Calculated properties

Ag2KSbSe4 (I-42m), (100) surface plane, thickness t = 10.5 Å by DFT-HSE06 (remark: doubtful: the cells may differ in a second way, such as a distortion that only some of them made, so their differences needn't come from the stated change) -> surface energy 0.12 J/m2
Ti2In (Cmcm) by r2SCAN+SOC (remark: doubtful: it includes the strain energy of another functional's geometry) -> energy of formation -0.21 eV/atom
RbLiCl2 (P4/nmm), neutral Rb vacancy, 32-atom cell by DFT-PBEsol (remark: doubtful) -> net spin moment of the cell 0.220 μB, largest spin moment on one atom 0.018 μB
In3Sc2YN6 (Pmmm) by DFT-r2SCAN -> lattice constant a 3.273 Å, lattice constant b 4.689 Å, lattice constant c 9.843 Å
Al3Ni3PtCo (P4mm) by DFT-HSE06 -> theoretical band gap 0.00 eV
Sc5Co4Ga (P4/mmm) by PBEsol+DMFT -> theoretical band gap 0.00 eV
Pd3CoFe2 (P4/mmm), (110) surface plane, thickness t = 3.7 Å by HSE12s (remark: doubtful: it includes the strain energy of another functional's geometry) -> surface energy 1.42 J/m2
Cu2Ag2TeO6 (C2/m), (010) surface plane, thickness t = 13.2 Å by DFT-PBEsol (remark: not the ground state) -> work function 5.17 eV
Zn3Cd4MgS8 (P3m1), As_S defect (site 5 of 8), on 1 of 24 sublattice sites by DFT-HSE06 -> theoretical gap between filled and empty levels 0.000 eV
Sr2AsI, (11-20) film, with a thickness of about 9 Å, orientation given in the ordered crystal's own axes by DFT (LDA) -> electron affinity 2.72 eV
Y2Cs2S3Te (P3m1), (11-20) surface plane, thickness t = 10.3 Å by DFT-PBEsol -> ionization energy 3.67 eV
Li2RbF3 (Immm) by DFT-HSE06 -> volume 12.4 Å³/atom
BiInMg14 (P4/mmm), In_Mg^{0} defect (site 3 of 5), 32-atom supercell, elemental reference states by DFT-PBEsol -> defect formation energy 0.01 eV
AlBaSiF (P4/nmm), V_F^{0} defect, 32-atom supercell, elemental reference states by rVV10 (remark: doubtful: it includes the strain energy of another functional's geometry) -> defect formation energy 5.65 eV
InCsBr3 (R-3), In_i^{0} defect, 30-atom supercell, elemental reference states by DFT-PBEsol -> defect formation energy 1.06 eV
Sr2MgBi2 (Cmc21), (110) surface, 18.8 Å film by r2SCAN+D3(BJ)-ATM -> ionization energy 3.03 eV
Pt5Ru3 (P4/mmm) by DFT-r2SCAN -> volume 14.6 Å³/atom
SnCo2Mn (P4/mmm) by DFT-PBEsol -> elastic constant C13 164.5 GPa, elastic constant C33 246.6 GPa, elastic constant C44 133.1 GPa, largest spin moment on one atom 3.171 μB, Poisson's ratio (Hill average) 0.302; vs expt.: SnCo2Mn (L2_1, Fm-3m): ordered moment = 3.6 μB (for Mn)
Al2Ga2Mg (I4/mmm), (100) surface plane, thickness t = 8.2 Å by DFT-PBEsol (remark: doubtful) -> density of states within about 0.2 eV of the Fermi level 0.373 states/eV per atom
FeTaGe (Pnma), (010) surface plane, thickness t = 7.6 Å by DFT-r2SCAN -> net moment 0.63 μB/atom
Sn5Ge5Si2 (P3m1), Al_Ge defect (site 1 of 5), on 1 of 15 sublattice sites by r2SCAN+D3(BJ)-ATM (remark: doubtful: it includes the strain energy of another functional's geometry) -> substitution energy 0.33 eV
Sc5S2 (C2/c), (110) surface plane, thickness t = 11.0 Å by SevenNet-0 (machine-learned potential) -> surface energy 1.04 J/m2
SnGe12Si (R3m), neutral Ge vacancy (site 9 of 12), 42-atom cell, from the pure elements by r2SCAN+SOC (remark: doubtful) -> defect formation energy 2.85 eV
Pd3Ni3Pt2Ge4Si4 (I4mm) by PET-OMat-S (machine-learned potential) -> transverse speed of sound in a polycrystal 2.104 km/s, elastic Debye temperature 290.3 K